Calculated properties

## Zn3AlAsTe3 (R3m)
HSE06 results
calculated band gap: 2.18 eV

## LiHCl2 (R-3m)
r²SCAN results
calculated band gap: 6.79 eV

## LaPd (No. 63)
r²SCAN results
net magnetic moment: 0.00 μB per atom

## LaYS3 (Pnma)
at 0 K, the Pockels tensor results
largest clamped Pockels coefficient r: 0.00 pm/V
largest clamped n³r over the permittivity along the field: 0.00 pm/V
clamped n³r in the best direction: 0.0 pm/V

## LiMg<sub>2</sub>In<sub>2</sub> (No. 139)
r²SCAN results
net magnetic moment: 0.00 μB per atom

## CuHg<sub>2</sub>S<sub>2</sub>I (No. 36)
r²SCAN results
volume: 26.4 Å³ per atom

## Sb2OS2 (P4/nmm)
r²SCAN, averaged at 300 K results
mean hole mass: 0.06 mₑ

## GeBrCl (P3m1)
HSE06 results
calculated band gap: 3.16 eV

## La<sub>4</sub>PdTl<sub>12</sub> (No. 229)
r²SCAN, Reuss's bound at 300 K results
Reuss bulk modulus at 300 K by r2SCAN: 49.7 GPa

## In<sub>2</sub>Se<sub>2</sub>S (No. 160)
optB86b-vdW results
calculated least direct gap: 0.32 eV

## ZnAl<sub>2</sub>As<sub>4</sub> (No. 33), temperature: 300, bands: hse06, carriers: holes, doping: 19
phonons at Γ and the response to a field (r²SCAN) results
static permittivity, as AMSET was given it: 11.8
polar phonon's effective energy: 32 meV

## LiInSn<sub>4</sub> (No. 123)
r²SCAN results
net magnetic moment: 0.00 μB per atom

## GeAs<sub>4</sub>S<sub>4</sub> (No. 88)
r²SCAN+rVV10 results
remark: without LO-TO splitting
highest zone-center phonon frequency: 389 cm⁻¹

## Ba<sub>2</sub>NiO<sub>3</sub> (No. 71), gap: HSE06, wavelength: 589, thickness: 500
r²SCAN with independent particles and HSE06's gap, where absorption reaches 1 per μm results
remark: by direct transitions alone, 0.83 eV above the indirect gap
photon energy at which absorption reaches 1 per μm: 3.37 eV

## BiCu<sub>2</sub>SbSe<sub>4</sub> (No. 31)
r²SCAN results
electronic permittivity: 12.31
lowest optical vibration at Γ: 25 cm⁻¹
highest vibration at Γ, with the longitudinal shift: 213 cm⁻¹

## YRe<sub>2</sub>GeC (No. 63)
r²SCAN results
volume: 16.0 Å³ per atom